Simulation summary

Crystal & System & Theory & Remark & (+1/0) charge transition level above the Si VBM [eV] \\
\hline
SiO2 on (110)-oriented Si & Si dangling bond (backed by three Si, a centre of the Pb family) near the interface, distance from interface 2 into the Si: 0.8 Å & HISS & one site in one model; the same calculation in HSE06 failed its lab check & 0.25 \\